First-principles data

hybrid DFT (HSE06) predicts that an orthorhombic Ag2S(001) slab (space group P212121) (d_slab = 3.5 Å) has an ionization energy of 4.97 eV.
DFT (PBEsol) predicts that a monoclinic CN2Na2(100) slab (space group C2/m) (d_slab = 7.1 Å) has an ionization energy of 4.02 eV.
DFT (r2SCAN) gives a tetragonal AsBaHMg(100) slab (space group P4/nmm) (d_slab = 11.0 Å) an ionization energy of 3.88 eV.
EV93 predicts that a rhombohedral CdInPSe(11-20) slab (space group R3m) (d_slab = 8.4 Å) has an ionization energy of 5.23 eV.
DFT (PBEsol) gives a monoclinic RuSeTe(100) slab (space group P21/c) (d_slab = 12.3 Å) (remark: doubtful: this method may have relaxed the cell to another structure than the given one) an ionization energy of 4.71 eV.
WC gives a monoclinic As2Ga2InSb(010) slab (space group Cm) (d_slab = 8.4 Å) an ionization energy of 4.78 eV.
DFT-LDA predicts that a rhombohedral Hf2NiPtSi2(11-20) slab (space group R3m) (d_slab = 4.2 Å) has an ionization energy of 4.23 eV.
optB88-vdW gives the (001) surface of CaO2 (space group Immm) (11.4 Å film) an ionization energy of 4.17 eV.
hybrid DFT (HSE06) gives the (101) surface of TlAlPo2 (space group I4/mcm) (5.4 Å film) an ionization energy of 4.94 eV.
DFT (r2SCAN) predicts that a trigonal Br6GeRbSc(11-20) slab (space group P312) (d_slab = 3.5 Å) has an ionization energy of 6.43 eV.
r²SCAN+rVV10 predicts that an orthorhombic Br3Cs(010) slab (space group Pnma) (d_slab = 16.4 Å) has an ionization energy of 6.20 eV.
hybrid DFT (HSE06) predicts that an orthorhombic HfNb2O8Ti(010) slab (space group Cmm2) (d_slab = 10.1 Å) (remark: doubtful) has an ionization energy of 3.97 eV.